## bare monoclinic HfO2(-111), band of the Hf-O stretch of O bonded to three Hf and Mo (mixed with the Mo-O stretch of O bonded to three Hf and Mo; one mode per cell) at the reacting site after the step MoCl5 → MoCl4* + Cl*, 1.3 nm² cell
r2SCAN+rVV10 results
remark: the product may have lower forms; less sure, as it couples to atoms that were held
share of the named motion in the band: 50 %

## tetragonal barium titanate, Ni(i) center
HSE06 hybrid DFT results
remark: the perfect host is probably unstable at 0 K; a lower state may be missing; this method missed its lab check on levels
zero phonon line (electron capture at charge +3): 2.70 eV
relaxation energy (electron capture at charge +3): 0.91 eV
mean phonon energy (electron capture at charge +3): 73 meV
lower bound on the Huang Rhys factor (electron capture at charge +3): 12.5
classical barrier to nonradiative capture (electron capture at charge +3): 0.88 eV
emission peak if radiative (electron capture at charge +3): 1.79 eV

## amorphous Ga-Zn oxide (Ga:Zn = 1:2), O atom (neighbours Zn at 1.88 Å (which has 4 O), Zn at 1.89 Å (3 O), Zn at 1.91 Å (4 O); 3.21 Å from the defect) at an O vacancy (charge 0; the missing O was bonded to 1 Ga and 3 Zn; nearest metals Zn at 1.6 Å, Zn at 1.7 Å, Ga at 1.8 Å, Zn at 2.3 Å and Zn at 3.5 Å)
r2SCAN meta-GGA results
remark: not checked against measurements; a learned potential made the glass; with the core hole its sign may differ
initial-state O 1s binding-energy shift (relative to its element's mean in the defect-free film): -0.56 eV
initial-state O 1s binding-energy shift (relative to the same atom without the defect): -0.30 eV

## bare, unpassivated (-111) surface of the monoclinic polymorph of ZrO2, C atom (bonded to 2 H, C and S) of intact adsorbed BuSH, at a coverage of 0.75/nm²
HSE06 ΔSCF on r2SCAN+rVV10 geometries results
remark: not checked against measurements; at best metastable, as a reacted form is lower
core-level C 1s binding-energy shift (relative to C bonded to 2 H, C and S in gaseous BuSH): -0.54 eV

## Hf_In near the a-HfO2/a-In2O3 interface, 1.2 Å into the amorphous In2O3 from interface 1, at a site bonded to 5 O, Fermi level at the VBM of amorphous In2O3, against hcp Hf and tetragonal In
r2SCAN meta-GGA results
remark: one site in one model; not checked against measurements
formation energy (charge +1): -6.85 eV

## tetragonal molybdenum disilicide (space group I4/mmm, tetragonal), self-supporting film (orientation (110), thickness 2.94 nm), 13 atomic planes, ordered array of 5.6 F adatoms per nm² on the upper surface, at 300 K, current flow in the [1-1-1] direction
RPBE on rescaled r2SCAN geometries results
remark: not checked against measurements
ballistic conductance per width (Fermi level shifted by -0.2 eV): 9.52 G₀/nm
ballistic conductance per width (Fermi level shifted by -0.1 eV): 7.50 G₀/nm
ballistic conductance per width (Fermi level shifted by +0.1 eV): 7.97 G₀/nm
ballistic conductance per width (Fermi level shifted by +0.2 eV): 7.69 G₀/nm

## CH3CH2OH* dissociation to CH2CH2OH* + H* on CH2CHCHCH2/Mo(110) with 1.8 CH2CHCHCH2 species/nm², surface cell area 1.12 nm²
harmonic transition-state theory on optB88-vdW//rev-vdW-DF2 results
remark: the same calculation in rev-vdW-DF2 missed its lab check on clean surfaces' barriers; the layer has a lower arrangement that the search missed; any barrier to entering the layer is left out
log10 of the reaction probability per collision from the gas (300 °C, if the layer doesn't block it): -3.3

## wurtzite GaN (space group P63mc), Li on Ga's site next to Sc on Ga's site, charge -1, spin 1/2, about C1 symmetry, nucleus: Ga with 4 N at 1.93 to 1.95 Å, 1.94 Å from the atom with the most spin, the lower in isotropic coupling's size of 2 such
HSE06 hybrid DFT results
quadrupole coupling eQVzz/h of ⁶⁹Ga: 13.7 MHz
field-gradient asymmetry η: 0.24
net spin on the atom (in its Voronoi cell): -0.006 electrons
net s spin on the atom (in its PAW sphere): -0.006 electrons
net p spin on the atom (in its PAW sphere): -0.011 electrons
net d spin on the atom (in its PAW sphere): 0.009 electrons